{"compound": "rhombohedral Nb2O12Sr7", "space_group": "R32", "system": "(10-10) surface plane", "method": "r2SCAN", "surface energy per unit area [J m-2]": 1.02}
{"compound": "CoNiSi2", "space_group": "P21", "system": "(10-2) surface, no spin", "method": "r2SCAN", "surface energy per unit area [J m-2]": 1.52}
{"compound": "trigonal P12Si10Ti", "space_group": "P3m1", "system": "(11-20) surface plane", "method": "r2SCAN", "surface energy per unit area [J m-2]": 1.33}
{"compound": "NiPdTe2Se2", "space_group": "Pm", "system": "(001) surface, no spin", "method": "r2SCAN+rVV10", "surface energy per unit area [J m-2]": 0.36}
{"compound": "orthorhombic Au4IrPt3Zr4", "space_group": "Amm2", "system": "(011) surface plane", "method": "LDA", "surface energy per unit area [J m-2]": 1.98}
{"compound": "monoclinic C3N6Y2", "space_group": "C2/m", "system": "(110) surface plane", "method": "r2SCAN", "surface energy per unit area [J m-2]": 0.50}
{"compound": "hexagonal C3SiZr4", "space_group": "P6_3/mmc", "system": "(0001) surface plane", "method": "r2SCAN", "surface energy per unit area [J m-2]": 2.24}
{"compound": "tetragonal HfSZr2", "space_group": "P4_2/n", "system": "(111) surface plane", "method": "r2SCAN", "surface energy per unit area [J m-2]": 1.52}
{"compound": "hexagonal HfTi2", "space_group": "P6/mmm", "system": "(21-30) surface plane", "method": "r2SCAN", "surface energy per unit area [J m-2]": 2.22}
{"compound": "SrCoGa6", "space_group": "P4/mmm", "system": "(201) surface, no spin", "method": "r2SCAN", "surface energy per unit area [J m-2]": 0.99}
{"compound": "monoclinic ordered TlMg5Cd2In0.5Al0.5Se8", "space_group": "Pm", "system": "(001) surface plane", "method": "r2SCAN", "remark": "may be polar", "surface energy per unit area [J m-2]": 0.90}
{"compound": "tetragonal AlO4Ta", "space_group": "I4_1md", "system": "(100) surface plane", "method": "r2SCAN", "surface energy per unit area [J m-2]": 1.06}